monoclinic SnGe5Se5Te (P2/m) by PBEsol -> reflectance at 589 nm 75.93 %, refractive index at 589 nm 3.679, extinction coefficient at 589 nm 6.265, refractive index at 193 nm 1.425, extinction coefficient at 193 nm 1.666
orthorhombic intermetallic IrPb (Cmcm) by MN15-L -> reflectance at 589 nm 59.02 %, refractive index at 589 nm 2.659, extinction coefficient at 589 nm 3.545, refractive index at 193 nm 1.232, extinction coefficient at 193 nm 2.146
rhombohedral scandium lead zirconium oxide Sc2PbZrO6 (R3) by G0W0+BSE -> reflectance at 589 nm 16.62 %, refractive index at 589 nm 2.377
monoclinic indium aluminum fluoride In2AlF6 (C2/m) by r2SCAN (remark: doubtful: the result may have an error that comes from the set-up or the analysis) -> reflectance at 589 nm 10.46 %, refractive index at 589 nm 0.523, extinction coefficient at 589 nm 0.129
cubic perovskite potassium niobate, +1% uniaxial strain along [001] by HSE06+BSE -> reflectance at 589 nm 20.40 %, refractive index at 589 nm 2.648 [observed: unstrained KNbO3 (Amm2): refractive index 2.3]
tetragonal tantalum nickel germanide TaNiGe (P4/nmm) by r2SCAN -> reflectance at 589 nm 48.73 %, refractive index at 589 nm 3.848, extinction coefficient at 589 nm 2.554, refractive index at 193 nm 2.254, extinction coefficient at 193 nm 2.272
orthorhombic cadmium germanium arsenide (Ama2) by PBEsol -> reflectance at 589 nm 36.72 %, refractive index at 589 nm 3.570, extinction coefficient at 589 nm 1.297, refractive index at 193 nm 1.083, extinction coefficient at 193 nm 2.293 [observed: CdGeAs2 (chalcopyrite, I-42d): refractive index 3.55 (at 10600 nm)]
NbCrIr6 (P4/mmm) by PBEsol -> reflectance at 589 nm 65.31 %, refractive index at 589 nm 4.593, extinction coefficient at 589 nm 4.656, refractive index at 193 nm 1.035, extinction coefficient at 193 nm 2.279
CaCu4SbAs (Cmmm), at 6 GPa by PBEsol -> reflectance at 589 nm 54.94 %, refractive index at 589 nm 3.292, extinction coefficient at 589 nm 3.287, refractive index at 193 nm 1.576, extinction coefficient at 193 nm 2.026
hexagonal intermetallic Au6InSn (P-6m2) by LAK -> reflectance at 589 nm 73.25 %, refractive index at 589 nm 1.573, extinction coefficient at 589 nm 4.112, refractive index at 193 nm 1.350, extinction coefficient at 193 nm 1.642
rhombohedral intermetallic Rh3Tl4 (R-3m) by LDA -> reflectance at 589 nm 51.12 %, refractive index at 589 nm 2.983, extinction coefficient at 589 nm 2.923, refractive index at 193 nm 1.219, extinction coefficient at 193 nm 1.859
monoclinic intermetallic Pt2Cu3Au3 (P2/m), P2/m order with 67% unlike pairs by PBEsol -> reflectance at 589 nm 67.50 %, refractive index at 589 nm 1.732, extinction coefficient at 589 nm 3.723, extinction coefficient at 193 nm 1.559
hexagonal intermetallic Ag6ZnGa (P-6m2), at 6 GPa by PBEsol -> reflectance at 589 nm 81.65 %, refractive index at 589 nm 0.933, extinction coefficient at 589 nm 4.075, refractive index at 193 nm 1.035, extinction coefficient at 193 nm 1.535
tetragonal intermetallic Nb3W4Mo (P4/mmm), -3% uniaxial strain along [110], other dimensions held by r2SCAN -> reflectance at 589 nm 58.07 %, refractive index at 589 nm 3.255, extinction coefficient at 589 nm 3.598, refractive index at 193 nm 1.250, extinction coefficient at 193 nm 3.536
tetragonal gold copper gallium sulfide AuCu2GaS4 (I-42m) by PBEsol -> reflectance at 589 nm 4.636 %, refractive index at 589 nm 1.481, extinction coefficient at 589 nm 0.238, refractive index at 193 nm 2.159, extinction coefficient at 193 nm 1.468
trigonal tin tungsten molybdenum sulfide Sn2WMoS8 (P3m1) by r2SCAN+rVV10 -> reflectance at 589 nm 36.82 %, refractive index at 589 nm 3.933, extinction coefficient at 589 nm 0.751, refractive index at 193 nm 2.336, extinction coefficient at 193 nm 2.446
tetragonal niobium silicide Nb7Si (I4/mmm) by PBEsol -> reflectance at 589 nm 63.99 %, refractive index at 589 nm 2.806, extinction coefficient at 589 nm 4.085, refractive index at 193 nm 1.038, extinction coefficient at 193 nm 2.893
tetragonal intermetallic RuFe8 (I4/mmm) by PBEsol (remark: doubtful) -> reflectance at 589 nm 73.47 %, refractive index at 589 nm 3.313, extinction coefficient at 589 nm 5.598, refractive index at 193 nm 0.985, extinction coefficient at 193 nm 2.110
tetragonal strontium yttrium oxide Sr2Y2O5 (P4/mmm), on the lattice of Sr2Sc2O5 by HSE06+BSE -> reflectance at 589 nm 12.17 %, refractive index at 589 nm 2.071
orthorhombic PbGe2Si5 (Pmm2), at 6 GPa by r2SCAN -> reflectance at 589 nm 41.33 %, refractive index at 589 nm 4.566, refractive index at 193 nm 1.019, extinction coefficient at 193 nm 2.800
TaCo2Al5 (I4/mmm), at 6 GPa by PBEsol -> reflectance at 589 nm 56.78 %, refractive index at 589 nm 3.739, extinction coefficient at 589 nm 3.486, refractive index at 193 nm 1.699, extinction coefficient at 193 nm 2.679
CdHfSi2O7 (C2) by G0W0+BSE -> reflectance at 589 nm 8.624 %, refractive index at 589 nm 1.831
tetragonal hafnium tantalum germanide HfTaGe (P4/nmm) by OFR2 -> reflectance at 589 nm 51.03 %, refractive index at 589 nm 3.302, extinction coefficient at 589 nm 2.909, refractive index at 193 nm 1.979, extinction coefficient at 193 nm 2.276
δ′-dititanium nitride (I4_1/amd) by r2SCAN -> reflectance at 589 nm 53.76 %, refractive index at 589 nm 3.168, extinction coefficient at 589 nm 3.168, refractive index at 193 nm 1.671, extinction coefficient at 193 nm 1.851
Heusler PbPd2Sc by r2SCAN -> reflectance at 589 nm 46.35 %, refractive index at 589 nm 1.966, extinction coefficient at 589 nm 2.421, refractive index at 193 nm 1.430, extinction coefficient at 193 nm 2.454
cubic AuGeSb (F-43m), +3% uniaxial strain along [110] by r2SCAN-L -> reflectance at 589 nm 69.00 %, refractive index at 589 nm 2.711, extinction coefficient at 589 nm 4.605, refractive index at 193 nm 0.736, extinction coefficient at 193 nm 2.205
W3VMn8 (P3m1) by r2SCAN -> reflectance at 589 nm 62.14 %, refractive index at 589 nm 3.218, extinction coefficient at 589 nm 4.026, refractive index at 193 nm 1.014, extinction coefficient at 193 nm 2.683
CuGeP2 (I-42d) by r2SCAN -> reflectance at 589 nm 14.04 %, refractive index at 589 nm 1.906, extinction coefficient at 589 nm 0.651, refractive index at 193 nm 1.906, extinction coefficient at 193 nm 2.367
tetragonal palladium silver phosphide Pd5AgP (P4/mmm) by TASK -> reflectance at 589 nm 56.47 %, refractive index at 589 nm 2.513, extinction coefficient at 589 nm 3.279, refractive index at 193 nm 1.262, extinction coefficient at 193 nm 1.375
tetragonal AlAs2GaN4 (I-4), on the lattice of AlIn2GaN4 by r2SCAN -> reflectance at 589 nm 31.43 %, refractive index at 589 nm 2.599, extinction coefficient at 589 nm 1.487, refractive index at 193 nm 2.106, extinction coefficient at 193 nm 2.036
tetragonal lead nickel bismuth fluoride PbNiBiF (P4/nmm), +0.75% uniaxial strain along [001] by PBEsol -> reflectance at 589 nm 49.41 %, refractive index at 589 nm 2.818, extinction coefficient at 589 nm 2.776, refractive index at 193 nm 0.997, extinction coefficient at 193 nm 1.887
tetragonal intermetallic NiCo5Al4 (P4/mmm), at 5 GPa by r2SCAN -> reflectance at 589 nm 56.06 %, refractive index at 589 nm 2.719, extinction coefficient at 589 nm 3.305, refractive index at 193 nm 2.059, extinction coefficient at 193 nm 1.876